| Formula | Space group | System | Method | Remark | Heat of solution of iridium (references: bulk Ir and bulk Al) [eV] |
|---|---|---|---|---|---|
| hexagonal AlNTi2 | P63/mmc, #194 | Ir_{Al} | r²SCAN | not checked against measurements | -0.32 |